| compound | symmetry | method | mean atomic volume [A^3/atom] |
|---|---|---|---|
| InGaSe2 | I222 | PBE | 27 |